First-principles data

Formula & Case & Method & Remark & Defect formation energy E^f[X^q] for q = +1 [eV] & Defect formation energy E^f[X^q] for q = -1 [eV] \\
\hline
N on O's site in amorphous InGaZnO4 of low density (4.75 g/cm³) & at an O site originally bonded to In at 2.11 Å, In at 2.14 Å, In at 2.26 Å, Fermi level at the conduction band minimum, against ½N2 and ½O2 & DD-PBE0 & a learned potential made the glass; not checked against measurements, and a related check on crystals missed; one site in one model & 6.27 & 3.37 \\